First-principles data

Compound  Case  Theory  Remark  Closest Cl–Mo contact distance to the surface [Å]  Maximum Cl–Mo bond distance to the substrate [Å]  Height z (z = 0 at the top heavy atom of the adsorbate-free surface) [Å]
pristine Mo(110)  Cl atom (bonded to 3 Mo of the surface; one of 2 alike) of reacted SiH2Cl2 (split into SiH2 (on Mo) and 2 × Cl (on Mo)), surface concentration Γ = 0.89 nm⁻²  r2SCAN+rVV10  other products may be lower  2.48  2.58  1.9